| crystal | functional | shortest N–Mo bond length between adsorbate and surface [angstrom] | length of the C–H bond in the adsorbed state [angstrom] | length of the C–N bond in the adsorbed state [angstrom] | length of the N–H bond in the adsorbed state [angstrom] |
|---|---|---|---|---|---|
| CH3NH2 adsorbed on Mo(110) | rev-vdW-DF2 | 2.30 | 1.10 | 1.48 | 1.03 |